DFT results

Formula, Case, Functional, Remark, Absolute IR intensity A per cell (E-field perpendicular to the surface) [km/mol]
hydroxylated (101) face of α-cristobalite SiO2 with 4.9 OH nm⁻² present as single silanols, "band of the O-H stretch of hydrogen-bonded OH bonded to Hf and Si (one mode per cell) at the reacting site after the step O-H* + HfI4 → O-HfI3* + HI, cell covering 1.6 square nanometres", r2SCAN+rVV10, not checked against measurements; the product may have lower forms, 0.6